Simulation summary

Within HSE, monoclinic HfSnSi2CGe3 (space group Cm) is found to have a ΔEf of 0.26 eV per atom.